Computed values

[r2SCAN+U shifted to the HSE06 gap] Ba3TiMo2O9 (C2, #5): calculated onset above band gap = 0.41 eV, onset of direct absorption at 10 per μm = 1.75 eV, direct absorption at 589 nm = 28 per μm, efficiency of an ideal solar cell 0.5 μm thick by direct absorption = 20.0 %